First-principles data

Rh(110) slab with a single Ti-for-Rh substitution at 5.2 Å depth by r2SCAN+rVV10 on rescaled rev-vdW-DF2 geometries (remark: the same calculation in rev-vdW-DF2 missed its lab check on pure metals) -> substitutional energy of Ti at the Rh site (μ_Ti and μ_Rh from the pure solids) -2.65 eV
bare TiN(100), reaction SiMe3(NMe2) → C5H14NSi* + H* (by C-H scission, with the H going to the surface's N; SiMe3(NMe2) = (dimethylamino)trimethylsilane), 1.16 nm² cell by optB88-vdW//r2SCAN+rVV10 (remark: r2SCAN+rVV10 missed its lab check on barriers) -> E_TS − E_IS, with the adsorbed state as initial state (IS) 1.18 eV, ΔE_TS (vs. separated reactants) 0.02 eV
amorphous multicomponent oxide with In, Ga and Zn cations in a mole ratio of 10:1:1, In atom (bonded to 7 O; to 6 O without the defect; 3.81 Å from the defect) at an O vacancy (charge 0; the missing O was bonded to 3 In; nearest metals In at 1.9 Å, In at 2.0 Å, In at 2.3 Å, In at 3.5 Å and In at 3.8 Å) by r²SCAN (remark: not checked against measurements; a learned potential made the glass; it may ionize in a larger cell; with the core hole its sign may differ) -> initial-state contribution to the In 1s binding energy shift from the average over In atoms in the defect-free film -0.10 eV, initial-state ΔBE(In 1s) vs. the same atom without the defect 0.08 eV
InGaZnO₄ quenched into the amorphous state at 270 K ps⁻¹, In atom (neighbours O at 2.06, 2.12, 2.15, 2.29, 2.31 and 2.45 Å; nearest metal Zn at 2.93 Å; 3.43 Å from the defect) at interstitial H (charge +1; as a hydroxyl; nearest metals Zn at 2.5 Å, Ga at 2.6 Å, In at 2.6 Å, Zn at 2.9 Å and In at 3.1 Å) by r2SCAN ΔSCF (remark: not checked against measurements; a learned potential made the glass; without the cell's charged background, about 0.2 eV higher per unit of positive charge) -> ΔBE(In 3d) relative to the In mean in the defect-free film -0.03 eV
wurtzite CdSe, chlorine interstitial (Clᵢ) by r2SCAN+rVV10 (remark: the guest may have taken a host atom's site) -> distance between Cl and its nearest neighbor Cd in the +1 charge state 2.63 Å
OH-terminated m-HfO₂(-111) (terminal OH: 2.3 nm⁻², bridging OH: 2.3 nm⁻²), surface Hf atom (bonded to 7 O, and to Cl of the adsorbate; 2.0 Å below the adsorbate-free surface's top heavy atom) beside intact adsorbed Si2Cl6, coverage 0.76 per nm² by r2SCAN on r2SCAN+rVV10 geometries (remark: partly dissociated, with a bond stretched by over 18%; at best metastable, as a reacted form is lower) -> ground-state q_Bader(Hf) 2.63 e, atoms-in-molecules (AIM) charge on Hf with the core vacancy present and its charge counted 2.75 e
amorphous multicomponent oxide with In, Ga and Zn cations in a mole ratio of 1:1:4, In atom (bonded to 5 O; 3.93 Å from the defect) at an O vacancy holding one H (charge -1; as H on metal; the missing O was bonded to 1 In and 3 Zn; nearest metals Ga at 1.5 Å, In at 1.8 Å, Zn at 2.5 Å, Zn at 2.6 Å and Zn at 3.3 Å) by r²SCAN (remark: not checked against measurements; a learned potential made the glass; metals trap two of the electrons, and in HSE06 such forms are almost never as stable as charge +1; without the cell's charged background, about 0.2 eV higher per unit of positive charge; with the core hole its sign may differ) -> initial-state contribution to the In 1s binding energy shift from the average over In atoms in the defect-free film -0.11 eV, initial-state ΔBE(In 1s) vs. the same atom without the defect -0.18 eV
zinc-blende SiGe, vacancy–hydrogen complex (V_Si–Hᵢ), an ordered alloy, charge -1, spin 1, about C3v symmetry, nucleus: Si with 4 Ge at 2.40 to 2.41 Å, 6.19 Å from the atom with the most spin, mean of 6 alike by HSE06 (remark: the isotropic part lacks core polarization) -> smallest-magnitude principal value of the ²⁹Si hyperfine tensor -3.74 MHz, ²⁹Si A-tensor principal component of second-largest magnitude -3.89 MHz, silicon-29 hyperfine interaction along the principal axis of strongest coupling -7.15 MHz